Simulation summary

Formula  Symmetry  System  Functional  Remark  Result  observed
tetragonal RuAl2  P4/mmm  Ru(i)⁰, periodic cell with 24 atoms  PBEsol  -  maximum host-atom displacement Δr_max 0.047 Å  -
hexagonal BiTaS4  P-6m2  Sn(Bi), site fraction 1/4  PBE+D3(BJ)  -  near-Fermi-level density of states (DOS, window half-width ≈ 0.4 eV) 0.599 states/eV per atom  -
cubic Mo3Ni  Pm-3m  (111) surface, 8.8-Å-thick slab  PBEsol  -  surface energy per unit area 2.9 J/m²  -
rhombohedral ordered In0.6Al0.4P  R3m  -  PBE  -  ΔE_f -0.4 eV atom⁻¹  -
SnSi2Ge3  Cm  P substituting for Ge (site 6 of 6), 16.7% P  r2SCAN  -  computed HOMO-LUMO energy gap ΔE_HL 0.000 eV  -
FeCoNi  P3m1  (11-20) surface, 5.0 Å film  PW91  doubtful: it includes the strain energy of another functional's geometry  surface energy per unit area 2.5 J/m²  -
Ba2CuO3  Immm  (010) surface, 4.1 Å film  SevenNet-l3i5 (machine-learned potential)  -  surface energy per unit area 0.5 J/m²  -
CrTaO4  Pmn21  (100) surface, 9.1 Å film  PBEsol  -  magnetic moment 0.5 μ_B/atom  -
monoclinic HfSn2Se6  C2/m  two-dimensional crystal, 1-layer slab  PET-OMAD-S+D3(BJ) (machine-learned potential)  -  ΔE_f -0.5 eV atom⁻¹  -
orthorhombic Ba3HfTi2O9  Cmm2  V(O)⁰ (next to 2 Hf), 30-atom cell, chemical potentials of the pure elements  optB88-vdW  doubtful: it includes the strain energy of another functional's geometry  defect formation enthalpy ΔH_f 7.4 eV  -
MgSn3O4  Amm2  -  PBE+D3(BJ)  -  cell volume per atom 17 Å^3/atom  -
YScAlInN4  Pmm2  -  PBEsol  -  electron effective mass m* 0.70 mₑ  -
ZrAsBr  P3m1  -  PBE+D3(BJ)  doubtful  harmonic average of the effective mass of holes over crystal directions 1.553 mₑ  -
triclinic ordered YIn0.5Ga4.5N6  P1  -  PBE  -  average distance from Y to its 4 nearest neighbors 2.212 Å  -
GeP  -  Ge(P)⁰ (site 3 of 3) in a sheet, periodic cell with 36 atoms  PBE  -  vertical height h between the lowest and highest atoms 4.998 Å; average nearest-neighbor outward relaxation at the defect site -0.052 Å; maximum host-atom displacement Δr_max 0.125 Å  -
monoclinic Sn2ZnO3  P21/m  two-dimensional crystal, 2-layer-thick film  r²SCAN+D3(BJ)  -  electron affinity 3.2 eV  -
rhombohedral ZnAl2S4  R3m  two-dimensional crystal, 1-layer slab  PBE+D3(BJ)  -  mean nearest-neighbour (NN) spacing 2.270 Å; vertical height h between the lowest and highest atoms 9.028 Å; cell length a 3.628 Å  -
rhombohedral MnS  R-3m  S(i)⁰, periodic cell with 28 atoms  PBE  -  total magnetization of the cell 0.000 μB; maximum spin magnetic moment on a single atom 4.352 μB  -
rhombohedral YAlO3  R-3c  (11-20) surface, 10.5-Å-thick slab  r2SCAN  -  mean nearest-neighbour (NN) spacing 1.932 Å; film thickness measured between the outermost atomic centers 9.780 Å; min. internuclear distance 1.810 Å  -
SrCaPbSnO6  Cm  -  PBE  -  crystal density 6.416 g/cm³; mean nearest-neighbour (NN) spacing 2.169 Å; cell length a 10.09 Å; lattice constant b 5.877 Å; c-axis lattice parameter 5.853 Å; lattice angle β of the conventional cell 124.9 deg  -
orthorhombic TiSe  Pnma  (100) surface, 9.6-Å-thick slab  PET-OMat-S (machine-learned potential)  -  surface energy per unit area 1.1 J/m²  -
orthorhombic ordered Sc0.6In0.4N  Immm  (010) surface, 9.2-Å-thick slab  PBE  -  electron affinity 2.7 eV  -
cubic NbC  -  (001) surface, 11.1-Å-thick slab  r2SCAN  doubtful: it includes the strain energy of another functional's geometry  surface energy per unit area 1.5 J/m²  NbC (Fm-3m): mean surface energy 2.35 J/m²
GeSb2Se4  R-3m  neutral Se vacancy (next to 3 Ge and 3 Se), 28-atom cell, from the pure elements  SCAN  doubtful: it includes the strain energy of another functional's geometry  defect formation enthalpy ΔH_f 0.0 eV  -
orthorhombic WGeSi  Cmcm  (001) surface, 4.6-Å-thick slab  PBE  -  surface energy per unit area 1.8 J/m²  -
orthorhombic ordered NiGe0.5Si0.5  Pmc21  (010) surface, 11.3-Å-thick slab  PET-OMat-S (machine-learned potential)  -  surface energy per unit area 1.8 J/m²  -
PdNi  R-3m  -  EAM (force field)  -  cell volume per atom 13 Å^3/atom  -
monoclinic SnBeS2  Cm  two-dimensional crystal, 4-layer-thick film  LDA  doubtful  electron affinity 5.0 eV  -
tetragonal HfSiO4  P-421m  (100) surface, 4.5-Å-thick slab  r2SCAN  -  surface energy per unit area 0.4 J/m²  -
tetragonal Fe6CoPt  P4/mmm  V(Co)⁰, periodic cell with 32 atoms  PBEsol  -  near-Fermi-level density of states (DOS, window half-width ≈ 0.4 eV) 0.799 states/eV per atom; DOS spin polarization near E_F -32.81 %; total magnetization of the cell 70.71 μB; maximum spin magnetic moment on a single atom 2.753 μB  -
L12 AuCu3  -  (111) surface, 4.3-Å-thick slab  revPBE  doubtful: the k-mesh, or the interpolation on it, may be too coarse  surface energy per unit area 1.2 J/m²  -
tetragonal NaMgAs  P4/nmm  (001) surface, 21.6-Å-thick slab  MACE-MPA-0 (machine-learned potential)  -  surface energy per unit area 0.3 J/m²  -